DFT results

formula	symmetry	system	theory	remark	isotropic ³¹P hyperfine coupling a [MHz]	axial ³¹P hyperfine coupling b (A∥ = a + 2b) [MHz]
zinc-blende GaP	F4̄3m	Ga vacancy complexed with interstitial H (V(Ga)–Hᵢ), charge -1, spin 1/2, about Cs symmetry, nucleus: P with 4 Ga at 2.36 to 2.38 Å, 3.82 Å from the atom with the most spin, mean of 2 alike	HSE	the isotropic part lacks core polarization	41.8	17.7